Simulation summary

[r²SCAN] Zr3O3N2 (Cm), at 300 K: cubic anharmonic force as a percentage of the harmonic force at classical thermal displacements = 13, % of heat-carrying phonon scattering from 4ph processes = 6, percentage contribution of tunneling to thermal conductivity = 4